Calculated properties

La3Pd [Cmcm], (110) surface, 7.3 Å film by HSE12 -> computed energy band gap 0.00 eV